* Li2Mn3CuP3 (Imm2): r2SCAN E_form -0.6 eV/atom
* rhombohedral Ga8 Pt9 Y2 (R3̄m): r2SCAN E_form -0.8 eV/atom
* cubic O6 Re1 W1 (Fm3̄m): PBE E_form -1.9 eV/atom
* tetragonal Ni1 Sn3 Sr1 (I4mm): r2SCAN E_form -0.4 eV/atom
* cubic Cs2 I7 Ta1 (Fm3̄m): r2SCAN+rVV10 E_form -0.9 eV/atom
* orthorhombic Al5 H4 La4 Si3 (Pmm2): r2SCAN E_form -0.6 eV/atom
* Cs2MnVCl6 (Fm-3m): PBE E_form -1.5 eV/atom
* hexagonal B2 Rh3 Y1 (P6/mmm), nonmagnetic calculation: r2SCAN E_form -0.8 eV/atom
* hexagonal Ag3 Na1 S1 Se1 (P6̄m2): r2SCAN E_form -0.4 eV/atom
* hexagonal Al3 C3 Y1 (P6₃/mmc): r2SCAN+rVV10 E_form -0.4 eV/atom
* tetragonal Nb3 O10 Pm2 (I4/mmm): r2SCAN E_form -3.1 eV/atom
* cubic Lu2 S4 Sn1 (Fd3̄m): r2SCAN E_form -1.7 eV/atom